Simulation summary

Calculations on the (100) surface of Cd2Zn3S4Se [Imm2] (7.9 Å film) with DFT-HSE06 yield an electron affinity χ of 3.63 eV. With SOGGA11-X, we obtain for FePTe [No. 14] a calculated widest gap in the density of states around EF of 3.360 eV and a calculated energy separation between the highest filled and lowest empty states of 3.360 eV. Calculations on the LaRhGe (1 1 0) surface [No. 109] (7.6 Å film) with DFT-PBEsol yield a DOS near EF (about ±0.2 eV) of 0.636 states/eV per atom. With HSE12s, we obtain for L10 NbIr a DOS near EF (about ±0.4 eV) of 0.698 states/eV per atom. Calculations on Se substituting for As (site 2 of 4) in InGa2Al3As6 [R3] (1 in 24) with DFT-PBEsol (remark: doubtful) yield a substitution energy E_sub of 0.17 eV. Calculations on the Ni2InSn2 (1 0 0) surface [No. 59] (6.6 Å film) with DFT-HSE06 yield a work function Φ of 4.51 eV. Calculations on the (11-20) surface of Ta4ZnGaC2 [P-6m2] (6.2 Å film) with DFT-PBEsol yield a DOS near EF (about ±0.2 eV) of 0.602 states/eV per atom. With DFT-r2SCAN, we obtain for a neutral C(i) center in Ca4Cu3Zn [No. 25] (32-atom cell, from the pure elements) an energy of formation of 1.22 eV. With DFT-PBEsol, we obtain for TaCu2Al [No. 99] a θD from elastic constants of 369.7 K. Calculations on F substituting for O in CsRb2IrO4 [I-4m2] (1 in 16) with DFT (LDA) (remark: doubtful: it includes the strain energy of another functional's geometry) yield a substitution energy E_sub of -1.79 eV. With DFT-r2SCAN, we obtain for ordered Si0.25Ge0.75 [No. 122] a formation energy from the elements of 0.01 eV per atom. With DFT-r2SCAN, we obtain for a Bi(Ge) center in Cu7Ge [No. 225] (1 in 4) (remark: doubtful) a DOS near EF (about ±0.4 eV) of 0.305 states/eV per atom. With DFT-HSE06, we obtain for ordered Sn0.5Ge2Si0.5C [No. 82] a crystallographic density Dx of 5.544 g cm⁻³, an average nearest-neighbour interatomic distance of 2.144 Å, a unit-cell edge length a of 5.253 Å, a unit cell dimension c of 10.02 Å, an average distance from Ge to its 4 nearest neighbors of 2.263 Å and an average distance from C to its 4 nearest neighbors of 2.040 Å. Calculations on RhNi4 [I4/m] with PET-OMat-S (machine-learned potential) yield a C44 of 130.1 GPa, a Poisson's ratio (Voigt–Reuss–Hill average) of 0.302, an isotropic aggregate VP of 5.818 km s⁻¹, a vt (polycrystal) of 3.098 km s⁻¹ and a θD from elastic constants of 455.9 K. Calculations on MgAg2SiTe4 [No. 121] with DFT-r2SCAN yield a C33 of 54.95 GPa, a C44 of 19.13 GPa, a Poisson's ratio (Voigt–Reuss–Hill average) of 0.352, an isotropic aggregate VP of 3.490 km s⁻¹, a vt (polycrystal) of 1.667 km s⁻¹ and a θD from elastic constants of 177.2 K. Calculations on Y3C2 [No. 164] with DFT-HSE06 yield a calculated E_gap of 0.00 eV.